{"formula": "N3Re4Ta", "sg": "P-6m2", "xc": "r²SCAN", "bulk modulus [GPa]": 399}
{"formula": "As9Bi7O24", "sg": "P1", "xc": "r²SCAN", "bulk modulus [GPa]": 26}
{"formula": "CeZr3C2N2", "sg": "P21/m", "xc": "r²SCAN", "magnetic moment [μB/atom]": 0.00}
{"formula": "BaCuS3Y", "sg": "Cmcm", "xc": "r²SCAN", "volume [Å³/atom]": 23.2}
{"formula": "NaCuO2", "sg": "Pnnm", "xc": "r²SCAN+U", "density [g/cm³]": 4.39, "energy above competing phases [meV/atom]": 28}
{"formula": "BiSn5Se6", "sg": "P-1", "xc": "rev-vdW-DF2", "magnetic moment [μB/atom]": 0.00}
{"formula": "Cu3Nd3Sb4", "sg": "R3m", "xc": "HSE06", "remark": "4f levels left out", "computed band gap [eV]": 0.00}
{"formula": "NdSe2Tl", "sg": "R-3m", "xc": "r²SCAN", "density [g/cm³]": 6.77, "energy above competing phases [meV/atom]": -33}
{"formula": "KTaTe2", "sg": "P63/mmc", "xc": "r²SCAN+rVV10", "density [g/cm³]": 7.17, "energy above competing phases [meV/atom]": 89, "cohesive energy [eV/atom]": 4.23}
{"formula": "I4Sc", "sg": "P-1", "xc": "G0W0 with spin-orbit coupling", "computed band gap [eV]": 2.67}
{"formula": "BaCuN", "sg": "C2/c", "case": "(11-3) facet", "xc": "r²SCAN+rVV10", "surface energy [J/m2]": 1.01}
{"formula": "KTiON", "sg": "Pca21", "xc": "G0W0 from r²SCAN", "computed least direct gap by G0W0 with spin-orbit coupling [eV]": 4.38, "computed excess of the least direct gap over the band gap by G0W0 with spin-orbit coupling [eV]": 0.08}
{"formula": "Fe6GeSb3", "sg": "Cmcm", "xc": "r²SCAN", "formation energy [eV/atom]": 0.13}
{"formula": "PrRhS3", "sg": "Pnma", "xc": "r²SCAN", "formation energy [eV/atom]": -1.49}
{"formula": "Co16B15", "sg": "Cm", "xc": "r²SCAN", "formation energy [eV/atom]": -0.24}
{"formula": "AlPSeZn", "sg": "R3m", "case": "start: r²SCAN", "xc": "G0W0 from r²SCAN", "least direct gap by G0W0 from r2SCAN [eV]": 3.24, "excess of the least direct gap over the band gap by G0W0 from r2SCAN [eV]": 0.12}
{"formula": "Au3NaTe4Ti", "sg": "P-43m", "xc": "r²SCAN+rVV10", "density [g/cm³]": 7.30, "energy above competing phases [meV/atom]": 68, "cohesive energy [eV/atom]": 3.48}
{"formula": "As2K2PdS5", "sg": "Cmcm", "xc": "r²SCAN", "magnetic moment [μB/atom]": 0.00}
{"formula": "Cs2NaGdH4F2", "sg": "I4/mmm", "xc": "r²SCAN+rVV10", "shear modulus [GPa]": 17, "Young's modulus [GPa]": 41}
{"formula": "Th2TiO6", "sg": "C2/c", "case": "(20-1) surface", "xc": "r²SCAN", "surface energy [J/m2]": 1.03}
{"formula": "CaO4W", "sg": "P2/c", "xc": "r²SCAN", "magnetic moment [μB/atom]": 0.00}
{"formula": "B2O6Pu", "sg": "C2/c", "xc": "HSE06", "computed band gap [eV]": 3.59}
{"formula": "Cd14GeTe16", "sg": "Pmm2", "case": "silver in an interstitial position (Ag_{i})", "xc": "r²SCAN+rVV10", "remark": "may include the filling of a band", "binding energy of one added Ag atom [eV]": -0.01}
{"formula": "KBa2NiCl3", "sg": "P4/mmm", "case": "neutral Cl vacancy", "xc": "r²SCAN+rVV10", "change of the net moment by a vacancy [μB]": 0.00}